DFT results

We ran r2SCAN meta-GGA on VIr3 (Pm-3m) (remark: not checked against measurements) and found that its squared Drude plasma energy is 31.3 eV².
When B2 MgAg (Pm-3m) is calculated with r2SCAN+SOC (remark: not checked against measurements), the squared Drude plasma energy is 74.0 eV².
We ran RPBE on Li5Ni3N3 (P-62m) (remark: not checked against measurements) and found that its squared Drude plasma energy (along a) is 1.32 eV² and its squared Drude plasma energy (along c) is 66.0 eV².
When NbRh₃ (No. 194) is calculated with DFT (PBEsol) (remark: not checked against measurements), the squared Drude plasma energy (along a) is 27.4 eV² and the squared Drude plasma energy (along c) is 31.7 eV².
We ran r2SCAN meta-GGA on ε-Au₃In (a < b setting) (remark: not checked against measurements) and found that its squared Drude plasma energy (along a) is 82.1 eV², its squared Drude plasma energy (along b) is 67.3 eV² and its squared Drude plasma energy (along c) is 59.3 eV².
When MgAl₂ (No. 141) is calculated with r2SCAN meta-GGA (remark: not checked against measurements), the squared Drude plasma energy (along a) is 83.2 eV² and the squared Drude plasma energy (along c) is 71.2 eV².
We ran r2SCAN+SOC on β-WB (Cmcm) (remark: not checked against measurements) and found that its squared Drude plasma energy (along a) is 40.3 eV², its squared Drude plasma energy (along b) is 51.1 eV² and its squared Drude plasma energy (along c) is 64.7 eV².
When CsCl-type RhZn is calculated with r2SCAN+SOC (remark: not checked against measurements), the squared Drude plasma energy is 52.0 eV².
We ran DFT (PBEsol) on CsCl-type MgRh (remark: not checked against measurements) and found that its squared Drude plasma energy is 49.0 eV².
When CaPd₅ (No. 191) is calculated with DFT (PBEsol) (remark: not checked against measurements), the squared Drude plasma energy (along a) is 21.7 eV² and the squared Drude plasma energy (along c) is 33.7 eV².
When RuSb (No. 62) is calculated with DFT (PBEsol) (remark: not checked against measurements), the squared Drude plasma energy (along a) is 8.24 eV², the squared Drude plasma energy (along b) is 20.9 eV² and the squared Drude plasma energy (along c) is 11.4 eV².
When L12 NbRu₃ is calculated with r2SCAN meta-GGA (remark: not checked against measurements), the squared Drude plasma energy is 65.5 eV².
We ran r2SCAN+SOC on ScOs2 (P63/mmc) (remark: not checked against measurements) and found that its squared Drude plasma energy (along a) is 7.42 eV² and its squared Drude plasma energy (along c) is 21.3 eV².
We ran DFT (PBEsol) on Pd₂In₃ (No. 164) (remark: not checked against measurements) and found that its squared Drude plasma energy (along a) is 36.9 eV² and its squared Drude plasma energy (along c) is 22.7 eV².
When AlB2-type scandium diboride (No. 191) is calculated with RPBE (remark: not checked against measurements), the squared Drude plasma energy (along a) is 31.1 eV² and the squared Drude plasma energy (along c) is 27.4 eV².
When Y₂Rh₃Ge (No. 166) is calculated with r2SCAN+SOC (remark: not checked against measurements), the squared Drude plasma energy (along a) is 11.9 eV² and the squared Drude plasma energy (along c) is 32.4 eV².
When D022 Al3Ta (I4/mmm) (D022 structure) is calculated with DFT (PBEsol) (remark: not checked against measurements), the squared Drude plasma energy (along a) is 3.79 eV² and the squared Drude plasma energy (along c) is 4.37 eV².
We ran r2SCAN+SOC on PdAl₂ (No. 225) (remark: not checked against measurements) and found that its squared Drude plasma energy is 71.7 eV².
We ran r2SCAN meta-GGA on β-brass (CuZn) (No. 221) (remark: not checked against measurements) and found that its squared Drude plasma energy is 97.5 eV².
We ran r2SCAN+SOC on LiPd (No. 187) (remark: not checked against measurements) and found that its squared Drude plasma energy (along a) is 51.7 eV² and its squared Drude plasma energy (along c) is 11.9 eV².
We ran r2SCAN+SOC on LuOs₂ (No. 194) (remark: not checked against measurements) and found that its squared Drude plasma energy (along a) is 7.51 eV² and its squared Drude plasma energy (along c) is 17.9 eV².
When Ru2B3 (P63/mmc) is calculated with r2SCAN+SOC (remark: not checked against measurements), the squared Drude plasma energy (along a) is 26.7 eV² and the squared Drude plasma energy (along c) is 18.1 eV².
We ran DFT (PBEsol) on NiAs-type rhodium monotelluride (remark: not checked against measurements) and found that its squared Drude plasma energy (along a) is 30.2 eV² and its squared Drude plasma energy (along c) is 44.7 eV².
We ran r2SCAN+SOC on AlB2-type TaB2 (P6/mmm) (remark: not checked against measurements) and found that its squared Drude plasma energy (along a) is 79.1 eV² and its squared Drude plasma energy (along c) is 89.6 eV².